Simulation summary

Task: estimate the hybrid DFT (HSE06) result for AsGa3In3N5 (space group Pm).
Answer: crystallographic density Dx 6.226 g/cc, nearest-neighbor distance averaged over all atoms 2.039 Å, a 5.920 Å, cell parameter along the b axis 10.56 Å, lattice parameter c 5.959 Å and lattice parameter β (conventional cell) 91.34 °

Q: What does DFT (r2SCAN) give for PPtRu (space group F-43m) (+0.5% biaxial strain in the (110) plane)?
A: The crystallographic density Dx is 12.49 g/cc, the nearest-neighbor distance averaged over all atoms is 2.409 Å, the shortest Pt–neighbor distance in the first coordination shell is 2.411 Å, the longest center-to-vertex distance in the Pt coordination polyhedron is 2.423 Å and the relative change in the (110) interplanar spacing is -0.525 %.

Q: What does DFT-PBEsol give for Al2Ge3 (space group Fmmm)?
A: The crystallographic density Dx is 5.201 g/cc, the nearest-neighbor distance averaged over all atoms is 2.820 Å, the a is 4.889 Å, the cell parameter along the b axis is 4.903 Å, the lattice parameter c is 14.48 Å and the avg. NN distance at the Al site (9 neighbors) is 2.836 Å.

Q: What does DFT (r2SCAN) give for AuMg2Pt9 (space group P4/mmm)?
A: The crystallographic density Dx is 18.02 g/cc, the nearest-neighbor distance averaged over all atoms is 2.767 Å, the a is 3.929 Å, the lattice parameter c is 11.94 Å and the avg. NN distance at the Au site (12 neighbors) is 2.822 Å.

Task: estimate the DFT (r2SCAN) result for ScNbO4 (scandium niobate) (space group P-4m2).
Answer: crystallographic density Dx 5.274 g/cc, nearest-neighbor distance averaged over all atoms 2.010 Å, a 3.495 Å, lattice parameter c 5.201 Å and avg. NN distance at the Sc site (4 neighbors) 2.050 Å

Task: estimate the DFT (r2SCAN) result for InMnRh2 (space group P4/mmm).
Answer: crystallographic density Dx 10.18 g/cc, nearest-neighbor distance averaged over all atoms 2.689 Å, a 3.134 Å, lattice parameter c 6.237 Å and avg. NN distance at the Rh site (13 neighbors) 2.861 Å

Q: What does DFT (r2SCAN) give for CoCuSe4Sn (space group Imma)?
A: The crystallographic density Dx is 6.328 g/cc, the nearest-neighbor distance averaged over all atoms is 2.459 Å, the a is 7.393 Å, the cell parameter along the b axis is 7.508 Å, the lattice parameter c is 10.53 Å and the avg. NN distance at the Se site (4 neighbors) is 2.529 Å.

Task: estimate the hybrid DFT (HSE06) result for BrO4Sc3 (space group P4/mmm).
Answer: crystallographic density Dx 3.969 g/cc, nearest-neighbor distance averaged over all atoms 2.213 Å, a 3.685 Å, lattice parameter c 8.589 Å and mean radius of the first coordination shell around the scandium site 2.127 Å

Task: estimate the DFT (r2SCAN) result for Ga4Al3Sb4As3 (space group R3m).
Answer: crystallographic density Dx 4.826 g/cc, nearest-neighbor distance averaged over all atoms 2.542 Å, a 4.210 Å, lattice parameter c 72.08 Å and avg. NN distance at the Sb site (4 neighbors) 2.621 Å

Task: estimate the DFT (r2SCAN) result for W2RuCo3 (space group R-3m).
Answer: crystallographic density Dx 13.87 g/cc, nearest-neighbor distance averaged over all atoms 2.497 Å, a 4.694 Å, lattice parameter c 12.15 Å and avg. NN distance at the W site (16 neighbors) 2.838 Å

Q: What does DFT (r2SCAN) give for Ni7Zr (space group P-6m2)?
A: The crystallographic density Dx is 8.908 g/cc, the nearest-neighbor distance averaged over all atoms is 2.474 Å, the a is 5.117 Å, the lattice parameter c is 4.128 Å and the avg. NN distance at the Zr site (12 neighbors) is 2.578 Å.

Q: What does r²SCAN+D3(BJ) give for AuGaF5 (space group P4/n)?
A: The crystallographic density Dx is 6.033 g/cc, the nearest-neighbor distance averaged over all atoms is 1.855 Å, the a is 6.984 Å, the lattice parameter c is 4.082 Å and the avg. NN distance at the Ga site (4 neighbors) is 1.783 Å.

Task: estimate the DFT (r2SCAN) result for HfGeO4 (hafnium germanate) (space group P-4m2).
Answer: crystallographic density Dx 8.329 g/cc, nearest-neighbor distance averaged over all atoms 1.931 Å, a 3.414 Å, lattice parameter c 5.390 Å and avg. NN distance at the Ge site (4 neighbors) 1.902 Å

Task: estimate the DFT-PBEsol result for Pt2TaTi5 (space group P-4m2).
Answer: crystallographic density Dx 10.72 g/cc, nearest-neighbor distance averaged over all atoms 2.571 Å, a 4.994 Å, lattice parameter c 5.032 Å and avg. NN distance at the Pt site (12 neighbors) 2.799 Å

Task: estimate the DFT-PBEsol result for CrCuPd6 (space group P4/mmm) (remark: not the ground state).
Answer: crystallographic density Dx 11.21 g/cc, nearest-neighbor distance averaged over all atoms 2.698 Å, a 5.417 Å, lattice parameter c 3.806 Å and avg. NN distance at the Cu site (12 neighbors) 2.706 Å

Q: What does rVV10 give for ClCrMoS4 (space group P4/nmm)?
A: The crystallographic density Dx is 2.986 g/cc, the nearest-neighbor distance averaged over all atoms is 2.226 Å, the a is 8.166 Å, the lattice parameter c is 5.197 Å and the avg. NN distance at the Cr site (5 neighbors) is 2.353 Å.

Task: estimate the DFT-PBEsol result for Al2LiNaSe4 (space group I-42m).
Answer: crystallographic density Dx 3.371 g/cc, nearest-neighbor distance averaged over all atoms 2.477 Å, a 5.519 Å, lattice parameter c 12.93 Å and avg. NN distance at the Na site (4 neighbors) 2.753 Å

Q: What does rev-vdW-DF2 give for Cu2CdSnS4 (copper cadmium tin sulfide) (space group C2)?
A: The crystallographic density Dx is 5.600 g/cc, the nearest-neighbor distance averaged over all atoms is 2.478 Å, the a is 10.26 Å, the cell parameter along the b axis is 7.504 Å, the lattice parameter c is 7.497 Å and the lattice parameter β (conventional cell) is 90.03 °.
In experiments on Cu2CdSnS4 (tetragonal, I-42m), the density is 4.766 g/cm³ (X-ray density).

Task: estimate the DFT (r2SCAN) result for Y5Cu4Al (space group P4/mmm).
Answer: crystallographic density Dx 5.649 g/cc, nearest-neighbor distance averaged over all atoms 3.009 Å, a 3.479 Å, lattice parameter c 17.62 Å and mean radius of the first coordination shell around the yttrium site 3.116 Å

Task: estimate the DFT (r2SCAN) result for Cu2HgPbS2Se2 (space group Fmm2).
Answer: crystallographic density Dx 6.589 g/cc, nearest-neighbor distance averaged over all atoms 2.404 Å, a 8.123 Å, cell parameter along the b axis 8.174 Å, lattice parameter c 11.49 Å and avg. NN distance at the Pb site (4 neighbors) 2.667 Å

Task: estimate the r²SCAN+rVV10 result for Nb2S6Se4Sn3 (space group P3m1).
Answer: crystallographic density Dx 5.105 g/cc, nearest-neighbor distance averaged over all atoms 2.571 Å, a 3.613 Å, lattice parameter c 30.22 Å and avg. NN distance at the Nb site (6 neighbors) 2.575 Å

Q: What does DFT-PBEsol give for HfO6Pb2Zr (space group P4mm)?
A: The crystallographic density Dx is 9.115 g/cc, the nearest-neighbor distance averaged over all atoms is 2.134 Å, the a is 4.107 Å, the lattice parameter c is 8.425 Å and the mean radius of the first coordination shell around the hafnium site is 1.969 Å.

Task: estimate the DFT (r2SCAN) result for Ir3NiSi2 (space group Ibam).
Answer: crystallographic density Dx 13.39 g/cc, nearest-neighbor distance averaged over all atoms 2.388 Å, a 5.531 Å, cell parameter along the b axis 11.02 Å and lattice parameter c 5.626 Å

Q: What does rev-vdW-DF2 give for Cd4Se3Te (space group P4/mmm)?
A: The crystallographic density Dx is 6.904 g/cc, the nearest-neighbor distance averaged over all atoms is 2.835 Å, the a is 4.105 Å, the lattice parameter c is 11.62 Å and the avg. NN distance at the Cd site (3 neighbors) is 2.873 Å.